Simulation summary

- As₂Te₂S in #166, (0001) surface: r²SCAN+rVV10 γ_surf 0.17 J/m^2
- silver metaborate in #9, (010) surface: r2SCAN meta-GGA γ_surf 0.55 J/m^2
- PdSi₂₆C₂₇ in #216, (110) surface: r2SCAN meta-GGA γ_surf 2.97 J/m^2
- K2CuF4 in Cmce, (010) surface: r²SCAN+U+rVV10 γ_surf 0.42 J/m^2
- HfTa5C5 in Cm, (131) surface: r2SCAN meta-GGA γ_surf 2.04 J/m^2
- Ca₂ZnGa₃ in #8, (112̄) surface: r2SCAN meta-GGA γ_surf 0.88 J/m^2
- NbSn₂ in #180, (112̄1) surface: r2SCAN meta-GGA γ_surf 1.06 J/m^2
- Ca₂LaIr in #62, (021) surface: r²SCAN+rVV10 γ_surf 0.76 J/m^2
- ordered Ba₁.₇₅Sr₁.₂₅MoN₄ in #4, (001) surface: r2SCAN meta-GGA γ_surf 0.91 J/m^2
- Li3MnGa4 in I4/mmm, (001) surface: r2SCAN meta-GGA γ_surf 0.86 J/m^2
- InTe in Fm-3m, (100) surface: RPBE γ_surf 0.09 J/m^2
- Hf2Zn in I4/mmm, (001) surface: r2SCAN meta-GGA γ_surf 1.77 J/m^2